When the decomposition step of surface-bound cyclic CCH(O)CHCHCHCH to cyclic CCCH(O)CHCHCH plus adsorbed H on Ru(10-11) is calculated with rev-vdW-DF2 (remark: not checked against measurements), the reaction energy E_rxn, non-interacting separate adsorbates is -0.05 eV.
We ran PBEsol on a Be substitutional on Hf (BeHf) in m-hafnium dioxide (-2 charge state, Be relaxes to an interstitial-like position next to the vacated site) and found that its Be–O distance (7th nearest O among the neighbors of Be and of its original site) is 3.04 Å and its Be–O stretching force constant for the 7th nearest O among the neighbors of Be and of its initial site is -0.8 eV/Å².
We ran r²SCAN + Landauer transport on the O-doped Σ13 (510)[001] symmetric tilt grain boundary of bcc Mo (interstitial segregant, 3.95 atoms/nm² of boundary) (remark: this method missed its lab check on pure metals' clean boundaries; the solute changed the boundary's structure; may not be converged) and found that its excess specific resistance relative to the clean boundary is 0.443 fΩ m², its RA product is 1.03 fΩ m², its mean electron reflectance is 56.0 % and its area-normalized Landauer conductance is 0.5434 ×10¹⁵ S/m².
When the reaction O-H* + SiH2(NEt2)2 → O-SiH(NEt2)2* + H2 (first ligand exchange) on a-SiO2 at a surface coverage of 4.1 OH/nm² (calculated in a cell of 1.45 square nanometers) is calculated with rev-vdW-DF2//r²SCAN+rVV10 (remark: not checked against measurements; one patch of a glass that a learned potential made), the energy of adsorption of the unreacted species (exothermic taken as negative) is -1.18 eV, the energy of reaction ΔE_r (reactants and products both separated) is -1.92 eV, the reaction energy ΔE at the best site sampled, with reactants and products at infinite separation is -1.98 eV, the relative energy of the adsorbed product state before desorption (separated reactants = 0) is -1.98 eV and the energy change on desorption of the product molecule (adsorbed → gas) is 0.07 eV.
We ran r2SCAN on a Ga atom (bonded to 4 O; 3.85 Å from the defect) at an O vacancy holding one H (charge +1; as H on metal; the missing O was bonded to 1 In, 1 Ga and 1 Zn; nearest metals Zn at 1.9 Å, In at 2.2 Å, Zn at 2.7 Å, Ga at 2.9 Å and In at 3.2 Å) in InGaZnO4 (amorphous, low density, 5.24 g/cm³) (remark: such values missed their lab check; a learned potential made the glass; the sign means little, as η is near 1) and found that its C_Q(⁷¹Ga) is 17.2 MHz and its quadrupolar asymmetry is 0.91.
When gaseous HfMeCl3 (name: trichloro(methyl)hafnium) is calculated with ωB97X-D3(BJ), the Hf–C interatomic distance is 2.176 Å, the Hf–Cl distance (center to ligand) is 2.328 Å, the C–Hf–Cl valence angle is 106 ° and the Cl–Hf–Cl interatomic angle is 113 °.
We ran r²SCAN+rVV10 on a bilayer of H-MoSTe (S-Mo-Te from the bottom) on MoSe2 with its upper layer shifted 5/6 of the cell's long diagonal from AbA AcA stacking (sites lettered from the bottom, anions in capitals, strained to a common lattice, AbA BaB is at 1/3) (remark: not checked against measurements) and found that its ΔE relative to AbA BaB stacking is 48.96 meV per unit cell, its interlayer distance between facing atomic planes is 3.495 Å and its electrostatic potential step Δφ across the slab (vacuum above minus below) is 1444.7 mV.
When Ge on Mo's site in free-standing monolayer 2H-MoTe2 is calculated with HSE06 (remark: the defect holds the carrier little better than the perfect sheet does; such values missed their lab check), the (1-/2-) defect level above the top of the valence band is 1.57 eV, the (1-/2-) defect level below the bottom of the conduction band is 0.00 eV and the vacuum-referenced (-1/-2) charge transition level is -3.64 eV.